Calculated properties

ZnIn2SnN4 in #82 by r²SCAN+rVV10 => formation energy -0.14 eV/atom
NiAu31Tl15PbSb2As2P28 in #6 by LDA => formation energy -0.12 eV/atom
SrSi4O9 in #12 by r2SCAN => net magnetic moment 0.00 μB/atom
Zr3Si21N32 in #174 by r2SCAN => shear modulus 119 GPa, Young's modulus 300 GPa
Cu2GeSe2S in #44 by r2SCAN => shear modulus 30 GPa, Young's modulus 79 GPa
RaZn7Sc16O32 in P-43m, compare: mixture by PBEsol => volume in PBEsol 12.15 Å³ per atom, formation energy in PBEsol -3.005 eV per atom
V9Mn8Fe2(11-20) slab in #166 by r2SCAN => work function 4.52 eV
ScSbO4 in #13 by r²SCAN+rVV10 => density 5.44 g/cm³, energy above competing phases 9 meV/atom, cohesive energy 5.69 eV/atom
RbCa2AsBr2 in P-3m1 by r²SCAN+rVV10 => formation energy -1.84 eV/atom
MgFe5O9 in P-1, (012) surface, on: anion by r²SCAN+U => adsorption energy of H on an anion -2.32 eV
Cs3InTa2F14 in #11 by r2SCAN => density 4.75 g/cm³, energy above competing phases 28 meV/atom, cohesive energy 4.95 eV/atom
KNb13O33 in #1 by r2SCAN => bulk modulus 156 GPa